Calculated properties

HgMg₂Se₂Te in Cmc2₁
functional: HSE
calculated band gap: 2.17 eV

Cs₂TiWN₄ (cesium titanium tungsten nitride) in I-4
functional: WC
calculated band gap: 1.60 eV

AlYMg₂ intermetallic in Fm-3m
functional: WC
calculated band gap: 0.00 eV

Pb₂CdSn₃S₆ (lead cadmium tin sulfide) in C2/m
functional: GGA-PBEsol
calculated band gap: 0.24 eV